DFT results

With TM, we obtain for La2CuZnSi2 (space group P-6m2) an average DOS within approximately ±0.4 eV of the Fermi level of 0.675 states/eV per atom.
Calculations on the (10-10) surface of AuSn2Sb (space group R-3m) (4.8 Å film) with HSE06 yield an average DOS within approximately ±0.2 eV of the Fermi level of 0.239 states/eV per atom.
Calculations on hexagonal Ba2Au6Ge3 (space group P-62m, #189) with SG4 yield an average DOS within approximately ±0.4 eV of the Fermi level of 0.413 states/eV per atom.
Calculations on the (100) surface plane of orthorhombic PtAl3 (space group Pnma, #62) (13.7 Å thin film) with mBEEF yield a WF of 4.5 eV.